Formula  Space group  Case  Functional  Remark  ε(0)
LiBiO3  R3c  keeping the LiNbO3 lattice  DFT-PBEsol  doubtful  15.2
MgZn2O3  P3m1  -1.2% axial strain in the [11-20] direction  DFT-PBEsol  doubtful  8.5
MgPtO3  P6322  -  DFT-PBEsol  -  12.3
GeSi5N8  I-4  -  DFT-PBEsol  -  9.8
Mg2Ta2O7  C2/m  -  DFT-PBEsol  -  14.3
KScBi2O6  R3  -  DFT-PBEsol  doubtful  23.4
vacancy-ordered double perovskite Cs2HfBr6  Fm-3m  -  DFT-r2SCAN  -  6.4
CdMg2S2Se  R3m  -  DFT-PBEsol  -  7.9
GaAl3As4  R3m  (0001) in-plane biaxial strain of -3%  DFT-PBEsol  -  12.1
InAlO3  R3c  (0001) in-plane biaxial strain of -1.5%  DFT-r2SCAN  -  12.0
C12H30I4N2  C2/m  under 3 GPa pressure  DFT-PBEsol  doubtful: the cell isn't fully relaxed  6.6
NaC9H7O7  P-1  -  DFT-r2SCAN  -  4.3
KBaP  F-43m  -  DFT-PBEsol  doubtful  10.7
Na2InAlSe4  I-4  -  DFT-PBEsol  -  8.6
Na2CrO4  R-3  -  DFT-PBEsol  -  6.8
Na2BePbP2  P3m1  -  N12  doubtful  15.5